| formula | space group | system | functional | remark | result |
|---|---|---|---|---|---|
| m-hafnium oxide | - | nitrogen interstitial, spin state with total moment 1 μB for defect charge +2 and 0 μB for defect charge +1 | hybrid DFT (HSE06) | other motions may carry the capture; such barriers missed their lab check, and real ones can be far lower | Marcus barrier for conduction-band electron capture by the +2 charge state 0.40 eV |
| 3C-silicon carbide | F-43m | substitutional nickel on the silicon site, spin state with total moment 1 μB for defect charge +1 and 2 μB for defect charge 0 | hybrid DFT (HSE06) | such barriers missed their lab check, and real ones can be far lower | Marcus barrier for conduction-band electron capture by the +1 charge state 1.88 eV; Marcus hole-capture barrier, q = 0 0.04 eV |
| zinc-blende SiGe | - | substitutional rhodium on the silicon site, ordered alloy, total magnetic moment 0 μB for q = +1 and 1 μB for q = 0 | hybrid DFT (HSE06) | the same atoms are lower as another defect; such barriers missed their lab check, and real ones can be far lower | Marcus barrier for conduction-band electron capture by the +1 charge state 0.36 eV; Marcus hole-capture barrier, q = 0 0.19 eV |
| wurtzite GaN | P63mc | Sn on Ga's site next to a vacancy of Ga, net spin 2 μB at charge 0 and 1 μB at charge -1 | DFT (r2SCAN) | such barriers missed their lab check, and real ones can be far lower | Marcus hole-capture barrier, q = -1 0.25 eV |
| β-Si3N4 | P63/m | C on Si's site next to interstitial H, net spin 0 μB at charge +1 and 1 μB at charge 0 | hybrid DFT (HSE06) | one charge is never the lowest (negative U); one vibration describes it poorly; such barriers missed their lab check, and real ones can be far lower | Marcus barrier for conduction-band electron capture by the +1 charge state 0.67 eV; classical activation energy for hole capture at charge 0, from the CC diagram 1.73 eV; Marcus hole-capture barrier, q = 0 0.79 eV |
| β-Ga2O3 | C2/m | Te on O's site, on the O site with 4 Ga neighbours at a mean 2.01 Å, net spin 0 μB at charge +6 and 1 μB at charge +5, in a metastable form at charge +5 | HISS | it has rearranged away from the named sites; the same atoms are lower as another defect; one charge is never the lowest (negative U); an unsure charge correction; one vibration describes it poorly; the host also self-traps holes; from an extrapolated curve; such barriers missed their lab check, and real ones can be far lower | Marcus hole-capture barrier, q = +5 0.03 eV |
| c-silicon | - | substitutional antimony adjacent to a nitrogen interstitial, spin state with total moment 0 μB for defect charge +2 and 1 μB for defect charge +1 | hybrid DFT (HSE06) | other motions may carry the capture; such barriers missed their lab check, and real ones can be far lower | Marcus barrier for conduction-band electron capture by the +2 charge state 1.26 eV |
| m-zirconia | - | zirconium vacancy defect, net spin moment: 1 μB for charge -1, 0 μB for charge -2, metastable defect configuration for charge -1 | HISS | one charge is never the lowest (negative U); the host also self-traps holes; such barriers missed their lab check, and real ones can be far lower | Marcus hole-capture barrier, q = -2 0.11 eV |
| quartz (silica) | P3_221 | oxygen vacancy defect, spin state with total moment 0 μB for defect charge +2 and 1 μB for defect charge +1 | HISS | one charge is never the lowest (negative U); the carrier changes its orbital on the way; one vibration describes it poorly; such barriers missed their lab check, and real ones can be far lower | Marcus barrier for conduction-band electron capture by the +2 charge state 0.45 eV; classical activation energy for hole capture at charge +1, from the CC diagram 0.44 eV; Marcus hole-capture barrier, q = +1 0.15 eV |
| monoclinic IGZO (InGaZnO4) | P2/m | substitutional silicon on the gallium site adjacent to an oxygen vacancy defect, cations ordered, O site, first shell of 1 Ga + 3 In with mean distance 2.15 Å, m_tot = 1 μB at q = +2 and 0 μB at q = +1, metastable (not lowest-energy) state at q = +1 | DD-r2SCAN | one charge is never the lowest (negative U); the pair isn't bound at some charges; such barriers missed their lab check, and real ones can be far lower | Marcus barrier for conduction-band electron capture by the +2 charge state 0.00 eV; classical activation energy for hole capture at charge +1, from the CC diagram 1.30 eV; Marcus hole-capture barrier, q = +1 1.68 eV |
| alpha-Al2O3 | R-3c | vacancy of Al, net spin 2 μB at charge -1 and 1 μB at charge -2, in a metastable form at charge -1 | HISS | such barriers missed their lab check, and real ones can be far lower | Marcus hole-capture barrier, q = -2 0.04 eV |
| diamond-cubic germanium | - | carbon–vacancy pair, spin state with total moment 1 μB for defect charge -1 and 2 μB for defect charge -2 | hybrid DFT (HSE06) | the spin is unsure; other motions may carry the capture; depends on the cell's size; such barriers missed their lab check, and real ones can be far lower | Marcus hole-capture barrier, q = -2 0.35 eV |